Computed values

Calculations on the initial uptake of HfCl4 with no inhibitor on clean Pt(111) compared with amorphous SiO2 with an OH density of 4.1 nm⁻² (10 Pa precursor partial pressure) with transition-state theory on optB88-vdW//r2SCAN+rVV10 (no better than guessing on published processes) (remark: r2SCAN+rVV10 missed its lab check on sticking probabilities; first steps on ideal surfaces, not a film's selectivity; one patch of a glass that a learned potential made; the limits are for a further step that takes 1 s or no time; the slab has a lower form; this approach missed its lab check on selectivity; uptake on Pt(111) may be too high) yield a lower limit of log10 of the uptake rate on Pt(111) over that on SiO2 (250 °C) of -3.1, a lower limit of log10 of the uptake rate on Pt(111) over that on SiO2 (350 °C) of -5.1, a upper limit of log10 of the uptake rate on Pt(111) over that on SiO2 (250 °C) of 0.0 and a upper limit of log10 of the uptake rate on Pt(111) over that on SiO2 (350 °C) of 0.1.